Simulation summary

- LaTe2 (C2/m), +0.75% uniaxial strain along [100]: r2SCAN meta-GGA (remark: doubtful) εs 23